First-principles data

Within r2SCAN, Ac1 C2 Ni1 [Cc, #9] is found to have a magnetic moment per atom of 0.00 μ_B/atom.

Ca1 Ga2 Rh3 [P6/mmm, #191] was studied in r2SCAN, where its magnetic moment per atom equals 0.00 μ_B/atom.

Within r2SCAN+rVV10, F6 Ga1 Hg1 Li1 [P-31c, #163] is found to have a magnetic moment per atom of 0.00 μ_B/atom.

Nb4 S4 Ti1 [Cm, #8] was studied in r2SCAN, where its magnetic moment per atom equals 0.00 μ_B/atom.

Within vdW-DF-cx, Bi1 S2 Sb1 Se1 [Pnma, #62] is found to have a magnetic moment per atom of 0.00 μ_B/atom.

Ge1 La1 Sc1 [P-62m, #189] was studied in r2SCAN, where its magnetic moment per atom equals 0.66 μ_B/atom.

Within revTPSS, ordered Ga0.5Al0.5 [P4/nmm, #129] is found to have a magnetic moment per atom of 0.00 μ_B/atom.

W3Te2Se4 [P3m1] was studied in r2SCAN+rVV10, where its magnetic moment per atom equals 0.00 μ_B/atom.

Within r2SCAN+rVV10, GdIn13Se21 [P1] (remark: the magnetic order is undecided) is found to have a magnetic moment per atom of 0.20 μ_B/atom.

Within r2SCAN, Al1 Ca1 Pd4 [P6/mmm, #191] is found to have a magnetic moment per atom of 0.00 μ_B/atom.

Within r2SCAN+rVV10, LiInO2 (lithium indium oxide) [R-3m, #166] is found to have a magnetic moment per atom of 0.00 μ_B/atom.

Within HSE06, Ca5 O15 Ta4 [P-3c1, #165] is found to have a magnetic moment per atom of 0.00 μ_B/atom.

Within r2SCAN, Se4 Si1 Sn2 [Pnma, #62] is found to have a magnetic moment per atom of 0.00 μ_B/atom.

AgS [Cmcm] was studied in r2SCAN+rVV10, where its magnetic moment per atom equals 0.00 μ_B/atom.

Within r2SCAN+rVV10, Li1 Mo6 S8 Y1 [P-1, #2] is found to have a magnetic moment per atom of 0.00 μ_B/atom.

In5As3Te2 [P3m1] was studied in r2SCAN+rVV10, where its magnetic moment per atom equals 0.00 μ_B/atom.